DFT results

According to r²SCAN, BaSrCa4P4 (space group C2/m) has a ΔEf of -1.35 eV atom⁻¹.